* indium gallium oxide (amorphous, 1 In per 2 Ga), O atom (neighbours Ga at 1.83 Å (which has 4 O), Ga at 1.89 Å (4 O), In at 2.16 Å (4 O)), defect-free, melt-quenched sample 4, broadened by 1 eV, energy scale aligned to the experimental peak of ZnO: r²SCAN with half a core hole (remark: such values missed their lab check; a learned potential made the glass) onset of the O K-edge absorption (where the cross-section reaches 0.25 Mb) 532.49 eV, centroid of the O K-edge absorption (over 528 to 548 eV) 538.70 eV, peak energy of the O K-edge absorption (1st of 3 peaks) 536.4 eV, peak energy of the O K-edge absorption (2nd of 3 peaks) 543.0 eV, peak energy of the O K-edge absorption (3rd of 3 peaks) 546.5 eV
* 4H-SiC, S–S complex (SC–SC), 4H polytype, charge +1, spin 1/2, on the hexagonal site of C and the quasi-cubic site of C, about Cs symmetry, nucleus: S with 4 Si at 2.17 to 2.55 Å, part of the defect, 3.36 Å from the atom with the most spin: DD-PBE0 on HSE06 geometries (remark: the isotropic part lacks core polarization) isotropic ³³S hyperfine coupling a 4.65 MHz, axial ³³S hyperfine coupling b (A∥ = a + 2b) 0.10 MHz
* amorphous In-Ga-Zn oxide (In:Ga:Zn = 2:3:1), O atom (bonded to 1 In and 2 Ga; 2.86 Å from the defect) at an O vacancy with one H 3.4 Å away (charge -1; as H on metal; the missing O was bonded to 2 In, 1 Ga and 1 Zn; the metals nearest to the vacant site are In at 1.5 Å, In at 1.8 Å, In at 2.6 Å, In at 2.8 Å and Ga at 3.4 Å): DFT-r2SCAN (remark: such values missed their lab check; a learned potential made the glass; metals trap two of the electrons, and in HSE06 such forms are almost never as stable as charge +1) quadrupole coupling C_Q of ¹⁷O 4.60 MHz, field-gradient asymmetry η 0.37
* H:Si(100)-2×1 with both atoms of every dimer singly terminated, reaction Si-H* + Ge(OEt)4 → Si-Ge(OEt)3* + EtOH (ligand exchange on a hydrogen-ended surface), periodic cell with a 1.18 nm² cross section: rev-vdW-DF2//r²SCAN+rVV10 (remark: not checked against measurements; crowded by its periodic images) activation barrier (from the adsorbed state) 1.33 eV, transition-state energy (relative to the separated reactants) 0.73 eV, reverse barrier (from the adsorbed products) 1.80 eV, overall barrier (largest rise from any state to a later one, desorption included) 1.33 eV
* α-cristobalite SiO2(101) surface with 4.9 single silanol groups/nm², reaction O-SiHCl2* + H2 → O-SiH2Cl* + HCl (co-reactant's ligand exchange; following O-H* + SiHCl3 → O-SiHCl2* + HCl; the grafted Si is bonded to one O of the surface), periodic cell with a 1.63 nm² cross section: HSE06-D3(BJ)//r²SCAN+rVV10 lowest unoccupied level of the slab (after the step, with any gaseous product gone, relative to vacuum) -1.28 eV
* regular O atom (as a self-trapping site) near the interface of amorphous Al2O3 on amorphous InGa3Zn2O8, z = 3.8 Å into a-Al2O3 (z = 0 at interface 2), bonding neighbors: 2 Al: HISS (remark: one site in one model; the same calculation in HSE06 missed its lab check) transition level above valence band of amorphous InGa3Zn2O8 (+1/0) 1.51 eV
* fluorinated monoclinic HfO2(001), with 7.6 bridging F per nm², surface Hf atom (bonded to 4 O and 2 F, and to N of the adsorbate; 0.9 Å below the adsorbate-free surface's top heavy atom) beside reacted trisilylamine (split into H6NSi2 (on Hf) and SiH3 (on O)), coverage 0.95 per nm²: r²SCAN ΔSCF on r²SCAN+rVV10 geometries (remark: its lab check passed, but had no case like this; one of several forms of this termination; the surface is metastable, as it has a lower form; other products may be lower; less sure for a transition metal in a compound) core-level Hf 4f7/2 binding-energy shift (relative to the substrate's own line) 0.27 eV, initial-state part of the Hf 4f7/2 shift (relative to the substrate's own line) 0.17 eV, final-state (screening) part of the Hf 4f7/2 shift (relative to the substrate's own line) 0.10 eV
* zinc-blende Si0.5Ge0.5, vanadium at the Si position, an ordered alloy, charge -1, spin 1, about Td symmetry, nucleus: Si with 4 Ge at 2.39 to 2.41 Å, 3.94 Å from the atom with the most spin, mean of 12 alike: DFT-HSE06 (remark: the isotropic part lacks core polarization) principal ²⁹Si hyperfine value (smallest in size) -7.19 MHz, principal ²⁹Si hyperfine value (middle in size) -7.22 MHz, principal ²⁹Si hyperfine value (largest in size) -8.16 MHz